Computed values

[r²SCAN] Si26C27P in F-43m: formation energy = -0.3 eV/atom
[PBEsol] Sr2AlGeO6 in Fm-3m: formation energy = -2.5 eV/atom
[r²SCAN] CuFeSe2 in P-4m2: formation energy = -0.4 eV/atom
[r2SCAN+rVV10] HfZrNbTe2 in I4mm: formation energy = -0.7 eV/atom
[r2SCAN+rVV10] CsPb2I5 in Cmmm: formation energy = -1.0 eV/atom
[r2SCAN+rVV10] In2Al2SnTe4 in C2: formation energy = -0.4 eV/atom
[r2SCAN+rVV10] Zn3Al(Br3)(OH)8 in P-1: formation energy = -1.4 eV/atom
[r2SCAN+rVV10] Cs2Hg2CdGeTe6 in C2/c: formation energy = -0.5 eV/atom
[r²SCAN] CaMn2N2 in P-3m1: formation energy = -0.7 eV/atom
[r²SCAN] Sc8ZrN6 in R-3: formation energy = -1.7 eV/atom
[HSE06+D3] GeSi2 in R-3: formation energy = 0.2 eV/atom
[r²SCAN] LiBe3B4N in P-6m2: formation energy = -0.5 eV/atom
[r²SCAN] CaY5P2S4 in C2/m: formation energy = -2.2 eV/atom
[r²SCAN] MnOs3Al2 in P-3m1: formation energy = -0.4 eV/atom
[HSE06] Rb2Zn5O6 in P-4m2: formation energy = -1.3 eV/atom
[r²SCAN] Sc4As3Se in Cmmm: formation energy = -1.7 eV/atom